LAK + Boltzmann transport with a constant mean free path predicts that TaNi₂TeSe [Pnma] (r2SCAN cell and atomic positions, with c > a > b) (remark: not checked against measurements; without dispersion, so weakly bound layers or chains may lie too far apart) has a three-axis average of the transverse orbital MR at a field-mean free path product of 100 T nm of 1.9 %, a three-axis average of the transverse orbital MR at a field-mean free path product of 1000 T nm of 46 %, an ordinary (orbital) longitudinal magnetoresistance averaged over three axes at a field–mean-free-path product of 100 T nm of 1.2 % and an ordinary (orbital) longitudinal magnetoresistance averaged over three axes at a field–mean-free-path product of 1000 T nm of 14 %.
PBEsol + Boltzmann transport with a constant mean free path gives koutekite (Cu₅As₂) (r2SCAN cell and atomic positions, with b > a > c) (remark: not checked against measurements) a three-axis average of the transverse orbital MR at a field-mean free path product of 100 T nm of 3.0 %, a three-axis average of the transverse orbital MR at a field-mean free path product of 1000 T nm of 67 %, an ordinary (orbital) longitudinal magnetoresistance averaged over three axes at a field–mean-free-path product of 100 T nm of 2.4 % and an ordinary (orbital) longitudinal magnetoresistance averaged over three axes at a field–mean-free-path product of 1000 T nm of 40 %.
r2SCAN + Boltzmann transport with a constant mean free path gives L12 ScPd₃ (r2SCAN-optimized geometry) (remark: not checked against measurements) a three-axis average of the transverse orbital MR at a field-mean free path product of 100 T nm of 0.96 %, a three-axis average of the transverse orbital MR at a field-mean free path product of 1000 T nm of 27 %, an ordinary (orbital) longitudinal magnetoresistance averaged over three axes at a field–mean-free-path product of 100 T nm of 0.39 % and an ordinary (orbital) longitudinal magnetoresistance averaged over three axes at a field–mean-free-path product of 1000 T nm of 9.8 %.
r2SCAN + Boltzmann transport with a constant mean free path gives Zr₃AlN [Cmcm] (relaxed using the r2SCAN functional, a the shortest axis and b the longest) (remark: not checked against measurements) a three-axis average of the transverse orbital MR at a field-mean free path product of 100 T nm of 1.8 %, a three-axis average of the transverse orbital MR at a field-mean free path product of 1000 T nm of 52 %, an ordinary (orbital) longitudinal magnetoresistance averaged over three axes at a field–mean-free-path product of 100 T nm of 0.67 % and an ordinary (orbital) longitudinal magnetoresistance averaged over three axes at a field–mean-free-path product of 1000 T nm of 15 %.
r2SCAN with spin–orbit coupling + Boltzmann transport with a constant mean free path gives Ca₃Al₂Ge₂ [Immm] (relaxed using the r2SCAN functional, a the shortest axis and c the longest) (remark: not checked against measurements) a three-axis average of the transverse orbital MR at a field-mean free path product of 100 T nm of 0.60 %, a three-axis average of the transverse orbital MR at a field-mean free path product of 1000 T nm of 28 %, an ordinary (orbital) longitudinal magnetoresistance averaged over three axes at a field–mean-free-path product of 100 T nm of 0.38 % and an ordinary (orbital) longitudinal magnetoresistance averaged over three axes at a field–mean-free-path product of 1000 T nm of 12 %.
r2SCAN with spin–orbit coupling + Boltzmann transport with a constant mean free path gives ZrNiP₂ [P4/nmm] (r2SCAN-optimized geometry) (remark: not checked against measurements) a three-axis average of the transverse orbital MR at a field-mean free path product of 100 T nm of 3.0 %, a three-axis average of the transverse orbital MR at a field-mean free path product of 1000 T nm of 78 %, an ordinary (orbital) longitudinal magnetoresistance averaged over three axes at a field–mean-free-path product of 100 T nm of 1.7 % and an ordinary (orbital) longitudinal magnetoresistance averaged over three axes at a field–mean-free-path product of 1000 T nm of 20 %.
PBEsol + Boltzmann transport with a constant mean free path predicts that LaGaBi₂ [P6/mmm] (r2SCAN-optimized geometry) (remark: not checked against measurements; without dispersion, so weakly bound layers or chains may lie too far apart) has a three-axis average of the transverse orbital MR at a field-mean free path product of 100 T nm of 13 %, a three-axis average of the transverse orbital MR at a field-mean free path product of 1000 T nm of 220 %, an ordinary (orbital) longitudinal magnetoresistance averaged over three axes at a field–mean-free-path product of 100 T nm of 7.4 % and an ordinary (orbital) longitudinal magnetoresistance averaged over three axes at a field–mean-free-path product of 1000 T nm of 73 %.
LAK + Boltzmann transport with a constant mean free path gives La₃Pd₄Si₄ [Immm] (relaxed using the r2SCAN functional, a the shortest axis and c the longest) (remark: not checked against measurements) a three-axis average of the transverse orbital MR at a field-mean free path product of 100 T nm of 2.7 %, a three-axis average of the transverse orbital MR at a field-mean free path product of 1000 T nm of 69 %, an ordinary (orbital) longitudinal magnetoresistance averaged over three axes at a field–mean-free-path product of 100 T nm of 0.98 % and an ordinary (orbital) longitudinal magnetoresistance averaged over three axes at a field–mean-free-path product of 1000 T nm of 17 %.
r2SCAN + Boltzmann transport with a constant mean free path gives LuPd₂Si₂ [I4/mmm] (r2SCAN-optimized geometry) (remark: not checked against measurements) a three-axis average of the transverse orbital MR at a field-mean free path product of 100 T nm of 0.77 %, a three-axis average of the transverse orbital MR at a field-mean free path product of 1000 T nm of 26 %, an ordinary (orbital) longitudinal magnetoresistance averaged over three axes at a field–mean-free-path product of 100 T nm of 0.34 % and an ordinary (orbital) longitudinal magnetoresistance averaged over three axes at a field–mean-free-path product of 1000 T nm of 13 %.
LAK + Boltzmann transport with a constant mean free path predicts that Hf₂Cd [I4/mmm] (r2SCAN-optimized geometry) (remark: not checked against measurements) has a three-axis average of the transverse orbital MR at a field-mean free path product of 100 T nm of 1.9 %, a three-axis average of the transverse orbital MR at a field-mean free path product of 1000 T nm of 69 %, an ordinary (orbital) longitudinal magnetoresistance averaged over three axes at a field–mean-free-path product of 100 T nm of 0.98 % and an ordinary (orbital) longitudinal magnetoresistance averaged over three axes at a field–mean-free-path product of 1000 T nm of 16 %.
r2SCAN + Boltzmann transport with a constant mean free path predicts that B2 SrCd (r2SCAN-optimized geometry) (remark: not checked against measurements) has a three-axis average of the transverse orbital MR at a field-mean free path product of 100 T nm of 1.5 %, a three-axis average of the transverse orbital MR at a field-mean free path product of 1000 T nm of 31 %, an ordinary (orbital) longitudinal magnetoresistance averaged over three axes at a field–mean-free-path product of 100 T nm of 0.39 % and an ordinary (orbital) longitudinal magnetoresistance averaged over three axes at a field–mean-free-path product of 1000 T nm of 7.3 %.
HSE06 + Boltzmann transport with a constant mean free path gives D1a WNi₄ (r2SCAN-optimized geometry) (remark: not checked against measurements) a three-axis average of the transverse orbital MR at a field-mean free path product of 100 T nm of 0.67 %, a three-axis average of the transverse orbital MR at a field-mean free path product of 1000 T nm of 21 %, an ordinary (orbital) longitudinal magnetoresistance averaged over three axes at a field–mean-free-path product of 100 T nm of 0.43 % and an ordinary (orbital) longitudinal magnetoresistance averaged over three axes at a field–mean-free-path product of 1000 T nm of 18 %.
r2SCAN with spin–orbit coupling + Boltzmann transport with a constant mean free path predicts that Cu3Au-type PdCu₃ (r2SCAN-optimized geometry) (remark: not checked against measurements) has a three-axis average of the transverse orbital MR at a field-mean free path product of 100 T nm of 1.1 %, a three-axis average of the transverse orbital MR at a field-mean free path product of 1000 T nm of 17 %, an ordinary (orbital) longitudinal magnetoresistance averaged over three axes at a field–mean-free-path product of 100 T nm of 0.21 % and an ordinary (orbital) longitudinal magnetoresistance averaged over three axes at a field–mean-free-path product of 1000 T nm of 4.1 %.
HSE06 + Boltzmann transport with a constant mean free path gives LiCaSn [P6̄m2] (r2SCAN-optimized geometry) (remark: not checked against measurements) a three-axis average of the transverse orbital MR at a field-mean free path product of 100 T nm of 1.3 %, a three-axis average of the transverse orbital MR at a field-mean free path product of 1000 T nm of 33 %, an ordinary (orbital) longitudinal magnetoresistance averaged over three axes at a field–mean-free-path product of 100 T nm of 0.19 % and an ordinary (orbital) longitudinal magnetoresistance averaged over three axes at a field–mean-free-path product of 1000 T nm of 1.9 %.
LAK + Boltzmann transport with a constant mean free path predicts that Heusler Ni2TiGa [Fm-3m] (r2SCAN structure) (remark: not checked against measurements; the lattice has imaginary phonons at 295 K in one or more functionals) has a three-axis average of the transverse orbital MR at a field-mean free path product of 100 T nm of 1.3 %, a three-axis average of the transverse orbital MR at a field-mean free path product of 1000 T nm of 34 %, an ordinary (orbital) longitudinal magnetoresistance averaged over three axes at a field–mean-free-path product of 100 T nm of 0.81 % and an ordinary (orbital) longitudinal magnetoresistance averaged over three axes at a field–mean-free-path product of 1000 T nm of 12 %.
PBEsol + Boltzmann transport with a constant mean free path predicts that ZrAuGa [P-6m2] (r2SCAN structure) (remark: not checked against measurements) has a three-axis average of the transverse orbital MR at a field-mean free path product of 100 T nm of 0.68 %, a three-axis average of the transverse orbital MR at a field-mean free path product of 1000 T nm of 38 %, an ordinary (orbital) longitudinal magnetoresistance averaged over three axes at a field–mean-free-path product of 100 T nm of 0.27 % and an ordinary (orbital) longitudinal magnetoresistance averaged over three axes at a field–mean-free-path product of 1000 T nm of 11 %.